Computed values

[PET-OMat-S (machine-learned potential)] ScZrRuCo (P4mm), (100) in-plane biaxial strain of -2.4%: cell volume per atom = 16 A^3/atom
[r2SCAN-L] SrTiNiAs2 (I-4m2): cell volume per atom = 20 A^3/atom
[r2SCAN meta-GGA] V2FeW (P4/mmm): cell volume per atom = 13 A^3/atom
[mBEEF] ordered Mg₀.₇₅Zn₀.₂₅O (P3m1), (0001) in-plane biaxial strain of +1.5%: cell volume per atom = 12 A^3/atom